We ran r²SCAN+D3(BJ) on Ba2YO3F (P4/nmm, #129) and found that its calculated band gap is 3.9 eV. When SrMgAg5 (I-4m2, #119) (+1.5% uniaxial strain parallel to [001]) is calculated with HSE06, the calculated band gap is 0.0 eV. We ran PBEsol on In2AlBAs4 (Amm2, #38) ((001) plane strained biaxially by +2.25%) and found that its calculated band gap is 0.0 eV. When Hf2SnS4Se2 (P-3m1) (+5.4% shear strain between [0001] and [1-100]) is calculated with rVV10, the calculated band gap is 0.3 eV. We ran HISS on MgCd5S2Te4 (P3m1, #156) (1.5 GPa) and found that its calculated band gap is 1.5 eV. When ordered AlAs0.5P0.25Sb0.25 (I-4, #82) is calculated with HSE06, the calculated band gap is 1.7 eV. We ran HSE06 on ZnGeO3 (Amm2) and found that its calculated band gap is 3.4 eV. We ran HISS on ordered KNaS0.5Se0.5 (P4mm, #99) and found that its calculated band gap is 3.6 eV.